| Compound | Symmetry | Case | Theory | Remark | Result |
|---|---|---|---|---|---|
| hcp Ru(0001) / Y-terminated CrB-type YSi(010) junction | - | written bottom/top, 16:6 surface unit cells matched, mismatch strain up to 1.4%, each crystal twisted by 23° from the previous one (close-packed rows) | r²SCAN + Landauer transport | this method missed its lab check on sharp joins of pure metals; an idealized interface | area-normalized resistance 4.08 fΩ m²; average reflection probability R for electrons incident from the lower Ru side 90.4 %; R̄ for electrons incident from the upper YSi 42.6 %; Landauer G/A 0.1629 ×10¹⁵ S/m² |
| YAG (Y$_{3}$Al$_{5}$O$_{12}$) | Ia$\bar{3}$d | Na$_\text{Y}$ center | r²SCAN with HSE06 band edges | a further charge may be stable | most positive thermodynamically stable charge state 0.00 e; lowest stable charge state -2 e |
| H$_{12}$Si$_{108}$ model of a-Si:H with 10% H | - | reaction Si-Si + HF → Si-F + H-Si of one molecule with one Si-Si bond, for cleavage of one 2.45 Å bond selected for a low saddle-point energy, between the attacked Si (bonded to 4 Si) and the leaving Si (bonded to 4 Si, at 102°, 114° and 118° to the bond) | rev-vdW-DF2 on r²SCAN+rVV10 geometries | the same calculation in r2SCAN+rVV10 missed its lab check on reaction energies; a learned potential made the glass; some cells of the glass have a lower form | ΔE$_{r}$ with respect to the isolated gas molecule and the empty glass host (exothermic if < 0) -0.54 eV |
| hydroxylated monoclinic HfO$_{2}$($\bar{1}$11) surface (2.3 terminal OH/nm², 2.3 bridging OH/nm²) | - | surface Hf atom (bonded to 7 O; 1.5 Å below the adsorbate-free surface's top heavy atom) beside intact adsorbed O3, surface coverage 0.76 nm⁻² | r²SCAN ΔSCF on r²SCAN+rVV10 geometries | its lab check passed, but had no case like this; its calibration, in a metal, may not carry over; less sure for a transition metal in a compound | BE(Hf 4f7/2) relative to E$_{vac}$ of the surface prior to adsorption (single-line experimental calibration) 21.64 eV |
| the aqueous cleavage of the Hf-O bond of Hf(OH)3-OHf(OH)3 (a cluster model of HfO2) by water | - | 3 further explicit waters, in pure water, hydrolysis | ωB97M-V/C-PCM//B3LYP-D4 | this method missed its lab check; the metal has fewer neighbors than in many solids, so may react far more easily than its film; the metal may hold too few waters; ωB97M-V's barriers on metals are below measured ones; forms with a further bridge, which can be much lower, were left out | maximum Gibbs energy rise from the reactants or any minimum to a later transition state at 25 °C 67.3 kJ/mol; log10 of the pseudo-first-order Eyring rate constant per bond in s⁻¹ at 25 °C in pure water 1.0 |
| an extra Al atom in amorphous SiOₓ with x = 1.5 | - | charge 0, mean over cells' lowest sites | r²SCAN+rVV10 on r²SCAN geometries | not checked against measurements; the glass is a bond-switching model | dissolution energy relative to bulk Al 1.26 eV; solution energy relative to a free Al atom -2.48 eV |
| the reaction Al(C2H5)2* + RuCl4* → Al(C2H5)2Cl* + RuCl3* on Al-terminated RuAl(100) | - | - | harmonic transition-state theory on optB88-vdW//rev-vdW-DF2 | the same calculation in rev-vdW-DF2 missed its lab check on barriers; a bond is so stretched that an adsorbate may be little more than its pieces | log10 of the backward rate constant in site⁻¹ s⁻¹ at 300 °C and unit coverages 4.3 |
| the third transition state in the aqueous cleavage of the Si-Si bond of SiH(OSiH3)(SiH3)-SiH3 (a cluster model of silicon's native oxide) by water | - | 3 further explicit waters, in pure water, associative path; at this point: Si-Si breaks and 2 H transfers | B3LYP-D4/C-PCM | - | d(Si–Si) for the bond to the leaving group 3.416 Å; imaginary frequency magnitude 72 cm-1 |
| the gas-phase reaction SiHMe(OEt)2 + NH3 → SiHMe(NH2)(OEt) + EtOH | - | - | transition-state theory on CCSD(T)//PBE0-D3(BJ) | not checked against measurements; the barrier from the reactants' complex may be much higher | common logarithm of the pseudo-unimolecular rate constant in s⁻¹ at 200 °C with the co-reactant at 100 Pa -11.8; common logarithm of the pseudo-unimolecular rate constant in s⁻¹ at 300 °C with the co-reactant at 100 Pa -9.4; common logarithm of the pseudo-unimolecular rate constant in s⁻¹ at 400 °C with the co-reactant at 100 Pa -7.7 |
| amorphous SiO2 with 4.1 OH per nm² | - | reaction O-[C3H9Si]* + Ru(EtCp)2 → O-Ru(EtCp)* + [C3H9Si]EtCp (Ru(EtCp)2 = bis(ethylcyclopentadienyl)ruthenium) at a full inhibitor layer of (diethylamino)trimethylsilane (bound by SiMe3(NEt2) + H* → SiC3H9* + C4H11N; 2.8 per nm²), less one molecule per cell,, 1.45 nm² cell, gas at 10 Pa | transition-state theory on r²SCAN+rVV10 | not checked against measurements; a higher saddle may lie on the way; from a constrained structure, not a true saddle; one patch of a glass that a learned potential made; the slab has a lower form; with estimated vibrations | log10(r$_{net}$ / s⁻¹) per site at 150 °C, competing reactions neglected -41.2; log10(r$_{net}$ / s⁻¹) per site at 250 °C, competing reactions neglected -33.9; log10(r$_{net}$ / s⁻¹) per site at 350 °C, competing reactions neglected -29.0 |
| CoSi$_{2}$ | Fm$\bar{3}$m | antisite–interstitial pair (Si_Co + Co_i), most stable configuration found | RPBE + dilute-defect thermodynamics with r²SCAN vibrations | not checked against measurements; the vibrations may not be converged with the k-points | base-10 logarithm of the equilibrium number of defects per lattice site at 400 °C in the stoichiometric compound -11.1; base-10 logarithm of the equilibrium number of defects per lattice site at 400 °C in off-stoichiometric material with 0.2 at.% excess cobalt -13.0; base-10 logarithm of the equilibrium number of defects per lattice site at 400 °C in off-stoichiometric material with 0.2 at.% excess silicon -9.8 |
| H-transfer step from adsorbed CH$_{3}$C(C)NH$_{2}$ to the Co(0001) surface, CH$_{3}$C(C)NH$_{2}$* → CH$_{2}$C(C)NH$_{2}$* + H* | - | - | optB88-vdW//rev-vdW-DF2 | not checked against measurements | energy change of the surface reaction, each species adsorbed on its own 0.20 eV |
| bare WC(0001), ending in W | - | - | PBEsol ΔSCF on r²SCAN+rVV10 geometries | its lab check passed, but had no case like this | C 1s core-electron binding energy (CEBE) in the bulk interior, with respect to E$_{F}$ and calibrated to a single experimental line 283.01 eV |
| gaseous SnMe3(tBu) | - | name: (tert-butyl)trimethyltin | ωB97M-V without VV10//ωB97X-D3(BJ) | - | electric dipole moment 0.03 D |
| polar orthorhombic ZrO$_{2}$ (space group 29) with cation-site Ba at 6.25% and compensating O vacancies on 3.12% of the O sublattice | - | (001)-oriented film at +2% biaxial strain, single Zr$_{30}$Ba$_{2}$O$_{62}$ special quasirandom structure | r²SCAN+rVV10 | - | average Born effective charge of Ba 2.83 e; average Born effective charge of Zr 5.33 e; average Born effective charge of O -2.67 e |
| Ru(0001), with a quarter layer of O in hcp hollows (2×2) | - | surface O atom (bonded to 3 Ru, and to Si of the adsorbate; 0.4 Å above the adsorbate-free surface's top heavy atom) beside reacted SiMe3Cl (split into C3H9Si (on O) and Cl (on Ru)), coverage 0.99 per nm² | r²SCAN on r²SCAN+rVV10 geometries | other products may be lower | Bader atomic charge q(O) in the electronic ground state -1.31 e; final-state partial charge on O from Bader analysis, including the charge of the core hole -0.87 e |
| GaAs | F$\bar{4}$3m | under [111] uniaxial compressive stress | RPBE | - | compressive load per unit instantaneous area at 12% axial shortening 13.9 GPa; compressive load per unit instantaneous area at 14% axial shortening 15.8 GPa; compressive load per unit instantaneous area at 16% axial shortening 17.6 GPa; compressive load per unit instantaneous area at 18% axial shortening 18.7 GPa |
| beta-Si$_{3}$N$_{4}$ | - | nearest-neighbor O$_\text{N}$–O$_\text{i}$ pair, charge 0, spin 1/2, on the N site with 3 Si at a mean 1.73 Å, about Cs symmetry, nucleus: Si with 4 N at 1.71 to 1.77 Å, 2.92 Å from the atom with the most spin, mean of 2 alike | PBEsol on HSE06 geometries | - | site spin magnetisation (Voronoi-cell integration) 0.003 electrons |
| SnO2 (P42/mnm) with Sb on 4.17% of the Sn sites (1.1×10²¹ cm⁻³) | - | periodic array of neutral dopants, at the undoped r2SCAN lattice, no spin-orbit coupling | TASK on r²SCAN geometries | the same calculation in HSE06 missed its lab check | calculated change in the gap between the host-like VBM and CBM on doping -0.170 eV |
| rearranged OH-terminated amorphous Al$_{2}$O$_{3}$ after adsorption of 5.4 HCl/nm² | - | surface unit cell of 1.11 nm² | rev-vdW-DF2//r²SCAN+rVV10 | a rebuilt layer, which a real surface needn't reach; one patch of a glass that a learned potential made | modification-induced vacuum level shift, measured against the potential deep inside the slab 1.63 eV |
| a free-standing (011) film of 8 cation layers cut from monoclinic (P21/c) ZrO2 | - | at -1.5% biaxial strain, bare | r²SCAN+rVV10 | the same calculation in HSE06 missed its lab check; the k-mesh can miss a band edge | bulk-referenced ionization potential (average of the two surfaces) 7.27 eV |
| amorphous 1:3:2 indium-gallium-zinc oxide | - | O atom (bonded to 2 Ga and 2 Zn at 1.91 to 2.01 Å), defect-free, melt-quenched sample 3 | DFT-r2SCAN | such values missed their lab check; a learned potential made the glass | C_Q (e²qQ/h) of ¹⁷O -2.43 MHz; quadrupole asymmetry parameter η 0.52 |
| Si–C bond-breaking reaction between H2O and the organosilicate low-k model compound Si(OH)$_{3}$-CH$_{3}$ in the aqueous phase | - | 3 additional explicit water molecules, pure water, associative mechanism | DLPNO-CCSD(T)/CBS//B3LYP-D4 plus ωB97M-V/SMD solvation | this method missed its lab check | relative Gibbs energy of the pre-reactive complex (25 °C, separated reactants as zero) 14.8 kJ/mol; Gibbs energy of the addition intermediate at 25 °C measured from the isolated reactants 121.7 kJ/mol; G(TS2) − ΣG(isolated reactants) for Si–C bond breaking with H transfer at 25 °C 220.0 kJ/mol; Gibbs free energy of the product complex relative to the separated reactants at 25 °C -75.9 kJ/mol |
| W | Im$\bar{3}$m | S–vacancy complex, vacancy creation plus S insertion beside 9 W, H$_{2}$S dissociating to supply S and give off H$_{2}$ | r²SCAN+rVV10 on rescaled r²SCAN geometries | not checked against measurements | heat of solution without zero-point correction 2.69 eV; solution energy with zero-point vibrational energy (ZPVE) evaluated at the r2SCAN level 2.59 eV |